Computed values

According to PET-OMat-S (machine-learned potential), the (100) NiPt₂Fe₃ surface in C2/m, No. 12 (19.2 Å film) has a surface energy of 1.49 J m-2.